First-principles data

formula	space group	functional	remark	B/G ratio	v$_{l}$ [km/s]	shear-wave speed c$_{s}$ [km/s]	v$_{m}$ [km/s]	Debye temperature T$_{D}$ [K]	minimum lattice thermal conductivity [W/m-K]
Sn3As2Te6	R-3m	r2SCAN+rVV10	-	1.53	3.46	2.05	2.27	218	0.44
ScAuAl$_{2}$	Cmcm	r2SCAN	metallic, and in good metals electrons carry most of the heat	1.85	5.31	2.98	3.31	378	0.92
C$_{4}$H$_{14}$N$_{2}$O$_{7}$S$_{2}$Zn	P$\bar{1}$	r2SCAN+rVV10	-	1.98	4.35	2.39	2.66	387	1.2
NbNi$_{12}$Al$_{3}$	P4/mmm	r2SCAN	metallic, and in good metals electrons carry most of the heat	2.00	6.55	3.59	4.00	532	1.5